{"compound": "Li4Co2Si3O10", "space_group": "C2/c", "method": "r2SCAN+U", "total magnetic moment per atom [μB/atom]": 0.00}
{"compound": "orthorhombic Y₃C", "space_group": "Immm, No. 71", "method": "r2SCAN+rVV10", "total magnetic moment per atom [μB/atom]": 0.00}
{"compound": "monoclinic MnTiSe₄", "space_group": "P2/m, No. 10", "method": "r2SCAN+rVV10", "remark": "the magnetic order is undecided", "total magnetic moment per atom [μB/atom]": 0.51}
{"compound": "orthorhombic PdCu₅", "space_group": "Cmmm, No. 65", "method": "r²SCAN", "total magnetic moment per atom [μB/atom]": 0.00}
{"compound": "hexagonal ordered Sc₀.₅Al₀.₅N", "space_group": "P6₃mc, No. 186", "method": "r2SCAN+rVV10", "total magnetic moment per atom [μB/atom]": 0.00}
{"compound": "W5Pt3", "space_group": "Cmmm", "method": "r²SCAN", "total magnetic moment per atom [μB/atom]": 0.00}
{"compound": "tetragonal Ga₂BiTe", "space_group": "P4/mmm, No. 123", "method": "GGA-PBEsol", "total magnetic moment per atom [μB/atom]": 0.00}
{"compound": "tetragonal CeIrAsN", "space_group": "P4/nmm, No. 129", "method": "r²SCAN", "total magnetic moment per atom [μB/atom]": 0.00}
{"compound": "cubic Sc₁₆GaGe₇Se₃₂", "space_group": "P4̄3m, No. 215", "method": "GGA-PBEsol", "total magnetic moment per atom [μB/atom]": 0.00}
{"compound": "rhombohedral barium bismuthate", "space_group": "R3, No. 146", "method": "r²SCAN", "total magnetic moment per atom [μB/atom]": 0.00}
{"compound": "rhombohedral InGeTe₃", "space_group": "R3̄, No. 148", "method": "r2SCAN+rVV10", "total magnetic moment per atom [μB/atom]": 0.00}
{"compound": "rhombohedral Sc₄TiN₄", "space_group": "R3̄m, No. 166", "method": "r²SCAN", "total magnetic moment per atom [μB/atom]": 0.00}
{"compound": "monoclinic K₂Sn₂Se₅", "space_group": "C2/c, No. 15", "method": "r2SCAN+rVV10", "total magnetic moment per atom [μB/atom]": 0.00}
{"compound": "Ni6InSi", "space_group": "P4/mmm", "method": "r²SCAN", "remark": "the magnetic order is undecided", "total magnetic moment per atom [μB/atom]": 0.00}
{"compound": "ZnMnCl4", "space_group": "R-3m", "method": "r2SCAN+U+rVV10", "total magnetic moment per atom [μB/atom]": 0.00}
{"compound": "tetragonal In₃₁CrO₃₂", "space_group": "I4mm, No. 107", "method": "r²SCAN", "remark": "the magnetic order is undecided", "total magnetic moment per atom [μB/atom]": 0.05}
{"compound": "tetragonal TaCo₄Al₃", "space_group": "I4/mmm, No. 139", "method": "r²SCAN", "total magnetic moment per atom [μB/atom]": 0.28}
{"compound": "Sm2Te3", "space_group": "Immm", "method": "r2SCAN+rVV10", "remark": "4f moments left out", "total magnetic moment per atom [μB/atom]": 0.00}
{"compound": "rhombohedral SrThN₂", "space_group": "R3̄m, No. 166", "method": "r²SCAN", "total magnetic moment per atom [μB/atom]": 0.00}
{"compound": "orthorhombic Ca₃Pt₂Ga₂", "space_group": "Pbcm, No. 57", "method": "r²SCAN", "total magnetic moment per atom [μB/atom]": 0.00}
{"compound": "CuCd2InS4", "space_group": "I-4", "method": "HSE", "total magnetic moment per atom [μB/atom]": 0.00}
{"compound": "Sr16Ge7O28(CO4)", "space_group": "P1", "method": "r2SCANh", "total magnetic moment per atom [μB/atom]": 0.00}
{"compound": "tetragonal ordered Sr₀.₂Ca₀.₈O", "space_group": "I4/m, No. 87", "method": "HSE", "total magnetic moment per atom [μB/atom]": 0.00}
{"compound": "Sr3Pd2Cu", "space_group": "Pnma", "method": "r²SCAN", "total magnetic moment per atom [μB/atom]": 0.00}
{"compound": "LaSb3Se6", "space_group": "P21/m", "method": "HSE", "total magnetic moment per atom [μB/atom]": 0.00}
{"compound": "orthorhombic HfFeP", "space_group": "Pnma, No. 62", "method": "r2SCAN+rVV10", "total magnetic moment per atom [μB/atom]": 0.00}
{"compound": "tetragonal ZrTaSi", "space_group": "I4/mmm, No. 139", "method": "GGA-PBEsol", "total magnetic moment per atom [μB/atom]": 0.00}
{"compound": "Ga2SeS2", "space_group": "I41md", "method": "r2SCAN+rVV10", "total magnetic moment per atom [μB/atom]": 0.00}
{"compound": "zinc-blende GaSb", "space_group": "F-43m", "method": "HSE", "total magnetic moment per atom [μB/atom]": 0.00}
{"compound": "tetragonal Ti₂CuSi₂", "space_group": "P4/mbm, No. 127", "method": "r²SCAN", "total magnetic moment per atom [μB/atom]": 0.00}
{"compound": "tetragonal Mg₂AgIn", "space_group": "P4/mmm, No. 123", "method": "r²SCAN", "total magnetic moment per atom [μB/atom]": 0.00}
{"compound": "monoclinic BiSbTe₃", "space_group": "P2/m, No. 10", "method": "rev-vdW-DF2", "total magnetic moment per atom [μB/atom]": 0.00}